DFT results

| Crystal | Case | Method | Remark | ¹⁷O quadrupolar coupling constant C_Q [MHz] |
|---|---|---|---|---|
| a-InGaZnO4 cooled at a rate of 270 × 10¹² K/s | O atom (bonded to 2 Ga and 1 Zn; 2.36 Å from the defect) at interstitial H (charge +1; as a hydroxyl; nearest metals Ga at 2.3 Å, In at 2.5 Å, Ga at 2.5 Å, Zn at 2.6 Å and Ga at 2.7 Å) | LAK on r2SCAN geometries | such values missed their lab check; a learned potential made the glass | 4.75 |